DFT results

Si-Si bond oxidation by H2O2 in water (silicon cluster model Si(SiH3)(OH)2-SiH3) (4 additional explicit water molecules, 1 M etchant, stepwise oxidation, alternative to the lowest pathway found) was studied in r²SCAN-D4/SMD//B3LYP-D4 (remark: this method missed its lab check), where its maximum Gibbs energy rise from the reactants or any minimum to a later transition state at 25 °C equals 58.9 kJ/mol.
Within PBE0-D3(BJ)/SMD//B3LYP-D4, the aqueous cleavage of the Si-N bond of Si(NHSiH3)(NH2)2-NHSiH3 (a cluster model of silicon nitride) by H2F3⁻ (3 further explicit waters, etchant at 1 mol/L, associative path) (remark: this method missed its lab check; probably overstates the barrier, as another protonated group would leave first; ωB97M-V's Si-N barriers are far below those from measured etch rates) is found to have a maximum Gibbs energy rise from the reactants or any minimum to a later transition state at 25 °C of 46.5 kJ/mol and a log10 of the reaction rate per bond in 1/s from the Eyring equation at 25 °C with 1 M etchant of 4.6.
the aqueous oxidation of the Si-Si bond of SiH2-SiH2 in the ring SiH2(SiH2)4 (a cluster model of amorphous silicon) by peracetic acid (+3 explicit H2O, 1 M etchant, 1-step oxidation, alternative to the lowest route found) was studied in r²SCAN-D4/SMD//B3LYP-D4 (remark: this method missed its lab check), where its maximum Gibbs energy rise from the reactants or any minimum to a later transition state at 25 °C equals 68.7 kJ/mol.
the aqueous cleavage of the Si-O bond of Si(CH=CH2)(CH3)2-OSiH3 (a cluster model of a silylated oxide or low-k film) by acid hydrolysis with H3O⁺ (direct reaction in 1 M etchant without forming an adduct, 3 extra explicit solvent waters) was studied in ωB97M-V/SMD//B3LYP-D4 (remark: this method missed its lab check; probably too high, as the hydronium must stay beside the bond), where its maximum Gibbs energy rise from the reactants or any minimum to a later transition state at 25 °C equals 91.3 kJ/mol, its log10 of the reaction rate per bond in 1/s from the Eyring equation at 25 °C with 1 M etchant equals -3.2 and its Eyring log(k_2/M⁻¹ s⁻¹) per bond at 25 °C and infinite dilution equals -3.2.